Calculated properties

Calculations on Li3HoP2 in P-3m1 with r²SCAN+rVV10 yield a rigidity modulus of 59 GPa and an elastic modulus of 138 GPa.
With DFT (r2SCAN), we obtain for BaMnTeO6 in P312 a density of 5.25 g/cm^3, a formation energy with respect to competing phases of -66 meV atom⁻¹ and an E_coh of 4.76 eV per atom.